monoclinic Ti3ZrO8 [Cm], (010) biaxial strain, ε = -1.5% by rigid-ion Morse (force field) => cell volume per atom 12.0 Å3/atom
trigonal NiFeSbI [P3m1] by GGA-PBEsol => mean density of states in a window of roughly ±0.2 eV centred on EF 1.005 states/eV per atom, mean Fermi speed 2.279 10⁵ m/s, spin polarization near the Fermi level -34.05 %, largest local magnetic moment (spin contribution) 1.076 μ_B
tetragonal Nb2PbBaO6 [P4/mmm] by MACE-MPA-0 (machine-learned potential) => formation energy from the elements -2.50 eV per atom
RbAu3AsI [P3m1] by GGA-PBEsol => cell volume per atom 31.4 Å3/atom
wurtzite CdSe [P63mc], +2.4% biaxial strain in the (0001) plane, other dimensions held by bond-order (force field) => lowest q = 0 optical phonon frequency ν_opt (minus sign if imaginary) 57.83 cm⁻¹
KLiSO [P3m1] by LAK => calculated minimum direct energy gap 0.793 eV
monoclinic Sn2BiKO6 [C2/m] by GGA-PBE => bulk modulus B 79 GPa
tetragonal Ni4PdFe3Mn2 [P4mm], +1.5% [110] uniaxial strain by GGA-PBE => magnetization M 1.85 μB/atom
Mg3SSe2 [P3m1] by PET-MAD-S 1.6+D3(BJ) (machine-learned potential) => cell volume per atom 24.7 Å3/atom
monoclinic AlInSc2N4 [C2/m], +1.6% [100] uniaxial strain by GGA-PBE => E(ε) − E(0) 2.931 meV per atom, uniaxial tensile stress (negative in compression) 5.341 GPa
SnGe6Pb [P3m1], +2.25% biaxial strain in the (0001) plane by DFT-LDA => cell volume per atom 26.3 Å3/atom
Sn2SSe, two-dimensional (2D) nanosheet by AM05 => calculated minimum direct energy gap 1.141 eV
BC2N [P2221] by GGA-PBE => lowest q = 0 optical phonon frequency ν_opt (minus sign if imaginary) 687.7 cm⁻¹, ε∞ (isotropic average) 5.653
full-Heusler SnFeRh2 [Fm-3m] by GGA-PBEsol => formation energy from the elements -0.25 eV per atom
cubic SiO2 [Fd-3m], under 1.5 GPa by HSE => calculated band gap Eg 7.14 eV; vs expt.: SiO2 (phase not stated) at ambient pressure: band gap 8.8 eV (approximate value)
AuCu2AsSe4 [P-42m] by PW91 => formation energy from the elements 0.04 eV per atom
trigonal GaAl2N3 [P3m1] by MACE-MPA-0 (machine-learned potential) => bulk modulus B 174 GPa
monoclinic Ga2AlLuO6 [Cm] by MACE-MPA-0 (machine-learned potential) (remark: doubtful) => cell volume per atom 11.7 Å3/atom
orthorhombic GeSc2SeTe3 [Imm2], (100) biaxial strain, ε = +4.5% by r²SCAN (remark: doubtful) => electron effective mass 0.52 mₑ
3R-RhCuO2, -1.6% [1-100] uniaxial strain by r²SCAN => E(ε) − E(0) 1.604 meV per atom, uniaxial tensile stress (negative in compression) -2.553 GPa
rhombohedral ZrSSe [R3m] by PBE+D3(BJ) (remark: doubtful) => length of lattice vector c 18.43 angstrom
β-Sn3N4 by HSE06@PBE => calculated band gap Eg 1.30 eV; vs expt.: Sn3N4 (γ, spinel, Fd-3m): band gap 1.6 eV (direct, approximate)
rhombohedral Sn2RbKO3 [R-3m] by PET-MAD-S 1.6 (machine-learned potential) => cell volume per atom 22.6 Å3/atom
fluorite-type SnO2 by MACE-MPA-0 (machine-learned potential) => energy per atom referenced to the P6222 structure -171.5 meV per atom
monoclinic Sn5MgO6 [Cm], under 6 GPa by r2SCAN+D3(BJ) => a-axis length 10.16 angstrom, unit-cell parameter b 5.274 angstrom, length of lattice vector c 6.862 angstrom, D_calc 6.530 g/cc, nearest-neighbor distance averaged over all atoms 2.089 angstrom, shortest O–neighbor distance in the first coordination shell 1.978 angstrom
RbTlTe2 [P63/mmc] by WC => bulk modulus B 27 GPa
trigonal NiPdGe [P3m1] by MACE-MPA-0 (machine-learned potential) => Hill shear modulus 24.52 GPa, Young's modulus (Voigt–Reuss–Hill average) 69.08 GPa, single-crystal elastic constant C11 208.0 GPa, single-crystal elastic constant C12 153.5 GPa, single-crystal elastic constant C13 109.9 GPa, single-crystal elastic constant C33 110.9 GPa
tetragonal InAgO [P4/mmm], under 2.5 GPa by GGA-PBE => calculated band gap Eg 0.00 eV
tetragonal GeZrTi2O8 [I-4m2] by GGA-PBEsol => formation energy from the elements -2.62 eV per atom
rhombohedral Zr3HfO8 [R-3m] by GGA-PBE (remark: doubtful: it includes the strain energy of another functional's geometry) => formation energy from the elements -3.41 eV per atom
monoclinic InGaPSb [C2/m] by GGA-PBEsol => mean density of states in a window of roughly ±0.2 eV centred on EF 0.384 states/eV per atom, mean Fermi speed 10.39 10⁵ m/s
monoclinic As2Sb2Se3Te3 [Cm] by SevenNet-0+D3(BJ) (machine-learned potential) => formation energy from the elements -0.14 eV per atom